First-principles data

compound, space group, case, theory, remark, result
gas-phase ion-pair formation e⁻ + Zn(allyl)Me → Zn(allyl)⁺ + CH3⁻ + e⁻, -, -, CCSD(T)//ωB97X-D3(BJ), not checked against measurements, thermochemical onset at 0 K 10.03 eV
GaAs, F-43m, "Te on As's site at the Ga core of the 30° Shockley partial, Burgers vector 1/6⟨112⟩, line along ⟨110⟩, glide plane (111), core structure: glide set, with its core atoms paired along the line, one defect per 16.0 Å of line", r2SCAN meta-GGA, -, "shortest interatomic distance from Te in the bulk crystal (charge state +1) 2.68 Å; net charge on the tellurium atom from Löwdin population analysis, for the bulk defect with total charge +1 0.30 e"
reaction cyclo[C(CC)CCCHCHCH]* → cyclo[C(C)CCCHCHCH]* + C* on Ru(10-15), -, -, harmonic transition-state theory on rev-vdW-DF2, this method missed its lab check on barriers, "log10 of the forward rate coefficient in s⁻¹ at 200 °C -2.1; log10 of the forward rate coefficient in s⁻¹ at 300 °C 0.6; log10 of the forward rate coefficient in s⁻¹ at 400 °C 2.5; log₁₀(k_−1/s⁻¹), reverse step, per site with θ = 1 for each reacting adsorbate, T = 300 °C -0.7"
amorphous indium-gallium oxide (3:1 In:Ga), -, "O atom (bonded to 1 In and 2 Ga; 3.50 Å from the defect) at interstitial H (charge -1; as a hydroxyl; nearest metals In at 2.4 Å, In at 2.5 Å, In at 2.6 Å, Ga at 2.9 Å and In at 2.9 Å)", LAK on r²SCAN geometries, "such values missed their lab check; a learned potential made the glass; it may ionize in a larger cell; metals trap two of the electrons, and in HSE06 such forms are almost never as stable as charge +1", C_Q(¹⁷O) 4.87 MHz
hexagonal tungsten carbide, -, structure optimized with r2SCAN, LAK, -, "resistivity–mean free path product for transport along a, constant-λ approximation 36.3 ×10⁻¹⁶ Ω m²; ρ₀λ product along c (constant mean free path approximation) 36.8 ×10⁻¹⁶ Ω m²; constant-mean-free-path ρλ (harmonic mean over the three principal axes) 36.5 ×10⁻¹⁶ Ω m²"
"Si(111), with one H on each top Si atom, after adsorbing 1.7 H per nm²", -, "removal of one surface atom as SiH4(g), 1.15 nm² cell", RPBE//r²SCAN+rVV10, "not checked against measurements; a rebuilt layer, which a real surface needn't reach; an upper bound", "E_rem, lowest value among the sites found, any ligands sourced from the surface 2.88 eV"
low-density a-InGaZnO4 model with ρ = 4.75 g·cm⁻³, -, "In atom (with a share of the trapped electrons; neighbours O at 2.14, 2.20 and 2.38 Å; nearest metal Zn at 2.75 Å; 3.74 Å from the defect) at an O vacancy holding one H (charge -1; as H on metal; the missing O was bonded to 2 In and 1 Ga; nearest metals Ga at 1.7 Å, In at 1.9 Å, Ga at 3.3 Å, Zn at 3.6 Å and In at 3.7 Å)", r²SCAN ΔSCF, "not checked against measurements; a learned potential made the glass; it may ionize in a larger cell; metals trap two of the electrons, and in HSE06 such forms are almost never as stable as charge +1; without the cell's charged background, about 0.2 eV higher per unit of positive charge", In 3d core-level binding energy shift relative to the In average in the defect-free film -1.29 eV
"hydroxylated α-cristobalite SiO2(101) (single silanols, 4.9 OH/nm²)", -, "O atom (bonded to C and Al; accepting an H bond from O; one of 2 alike) of intact adsorbed Al(OiPr)3, surface coverage 0.61 nm⁻²", r²SCAN ΔSCF on r²SCAN+rVV10 geometries, "its lab check passed, but had no case like this", "O 1s BE (vs. E_vac of the adsorbate-free surface, one-point calibration to experiment) 536.53 eV; ΔBE(O 1s) vs. the substrate peak -1.45 eV; initial-state component of the O 1s binding energy shift with respect to the substrate line -1.16 eV; O 1s XPS shift due to final-state effects, measured from the substrate's own peak -0.29 eV"
"clean GaN(10-10), with one Sc atom in the nearest like top site that isn't bonded to the site", -, "reaction NH3(g) → NH2* + H* (dissociative adsorption; NH2 goes to the Ga atom and H to the N atom) at two bonded surface atoms (bare Ga and bare N), 1.32 nm² cell", rev-vdW-DF2//r²SCAN+rVV10, r2SCAN+rVV10 missed its lab check on barriers; the adsorbed state is at another site, activation energy from the adsorbed state 0.92 eV
electron-induced dipolar dissociation of gaseous MoCl5(AsH3) into Cl⁻ and MoCl4(AsH3)⁺, -, -, B2GP-PLYP-D3(BJ)//ωB97X-D3(BJ), not checked against measurements, thermochemical onset at 0 K 6.69 eV
F_O in amorphous In-Ga-Zn-O (In:Ga:Zn = 2:1:3), -, "on O site, pre-defect bond distances to Ga/In/In = 1.89/2.09/2.19 Å, EC − EF = 0, w.r.t. ½F2 and ½O2", HISS, a learned potential made the glass; not checked against measurements; one site in one model; may include the glass's own relaxation; includes a lasting rearrangement of the glass, "defect formation energy, q = +1 -1.68 eV"
O-centered Al₂O dangling bond near the monolayer WSe2–amorphous Al2O3 interface after H addition, -, 1.5 angstroms inside the Al2O3 (amorphous) from interface 1, r²SCAN+rVV10, one site in one model; this method missed its lab check, "O–H interatomic distance, q = 0 0.971 Å; harmonic O-H stretching-mode wavenumber (q = 0) 3609 cm^-1; anharmonic O–H stretching frequency, charge state 0 3374 cm^-1; harmonic O-D bond-stretching wavenumber, charge state q = 0 2628 cm^-1; anharmonic O-D stretch wavenumber at charge state 0 2503 cm^-1"
gas-phase electron-impact dissociative ionization e + RuO3F2 → RuO2F2⁺ + O + 2e, -, -, B2GP-PLYP-D3(BJ)//ωB97X-D3(BJ), not checked against measurements; spin-contaminated, thermochemical onset at 0 K 12.08 eV
monoclinic zirconia, -, "C_O-H_i pair, charge state +1, 3-fold coordinated O site, C1 symmetry", r2SCAN meta-GGA, -, H–C bond length at the defect 1.089 Å; total spin magnetic moment 0 μ_B
reaction cyclo[CH2CHCHCHCHCH]* → C6H6* + H* on Al-terminated RuAl(100), -, -, RPBE//rev-vdW-DF2, -, reaction barrier measured from the adsorbed reactant 0.84 eV
CuAu-I ordered InGaAs2, P-4m2, "vacancy of Ga, In and Ga in alternate (001) planes (the real alloy is mostly random), charge -3, atom: Ga with 4 As at 2.42 to 2.52 Å, 4.1 Å from the defect", r2SCAN meta-GGA, -, Ga Bader charge q (ground state) 0.63 e; Ga Bader charge variation ΔQ with respect to the perfect lattice -0.05 e